At the DFT (r2SCAN) level, Rh5IrPt4 (P4/mmm) shows an interband ε2 (0.5 eV) of 220, an interband ε2 (0.75 eV) of 97, an interband ε2 (1 eV) of 63, an interband ε2 (1.25 eV) of 46, an interband ε2 (1.5 eV) of 39 and an interband ε2 (2 eV) of 27.
At the DFT (r2SCAN) level, Y5Pd2Sb (I4/mcm, No. 140) shows an interband ε2 (3 eV) of 8.2 and an interband ε2 (5 eV) of 7.1.
At the DFT (r2SCAN) level, Pt6InGe (P4/mmm, No. 123) shows an interband ε2 (3 eV) of 20 and an interband ε2 (5 eV) of 7.9.
At the DFT (r2SCAN) level, Ti2MnIr (P4/mmm) shows an interband ε2 (0.5 eV) of 47, an interband ε2 (0.75 eV) of 29, an interband ε2 (1 eV) of 26, an interband ε2 (1.25 eV) of 27, an interband ε2 (1.5 eV) of 33 and an interband ε2 (2 eV) of 35.
According to DFT (r2SCAN), BaPtIn6 (P4/mmm, No. 123) has an interband ε2 (0.5 eV) of 59, an interband ε2 (0.75 eV) of 47, an interband ε2 (1 eV) of 29, an interband ε2 (1.25 eV) of 21, an interband ε2 (1.5 eV) of 18 and an interband ε2 (2 eV) of 23.
According to DFT (r2SCAN), HfCo7 (P4/mmm, No. 123) has an interband ε2 (0.5 eV) of 63, an interband ε2 (0.75 eV) of 65, an interband ε2 (1 eV) of 65, an interband ε2 (1.25 eV) of 46, an interband ε2 (1.5 eV) of 32 and an interband ε2 (2 eV) of 29.
At the DFT (r2SCAN) level, Cu11Ga3 (Amm2, No. 38) shows an interband ε2 (0.5 eV) of 92, an interband ε2 (0.75 eV) of 42, an interband ε2 (1 eV) of 21, an interband ε2 (1.25 eV) of 20, an interband ε2 (1.5 eV) of 13 and an interband ε2 (2 eV) of 5.3.
According to DFT (r2SCAN), CrMnRuSi (F-43m, No. 216) has an interband ε2 (3 eV) of 18 and an interband ε2 (5 eV) of 10.